We ran PBEsol on As1 I1 O2 Th2 in P4mm and found that its volume is 21.0 Å³ per atom.

When a sheet of WSe2 (on the lattice of WS2) is calculated with HSE06, the ionization potential is 5.36 eV.

When Ba2 Nb1 O6 Ti1 in P4/mmm (shear strain of +6.75% between the [100] and [001] directions) is calculated with PBEsol (remark: without LO-TO splitting), the top optical phonon is 669 cm⁻¹.

We ran PBEsol on 15R-carborundum in R3m (shear strain of +0.75% between the [0001] and [11-20] directions) (remark: doubtful) and found that its mean electron mass is 0.35 electron masses. Experiment gives unstrained SiC (15R, R3m) an electron mass of 1 m_e.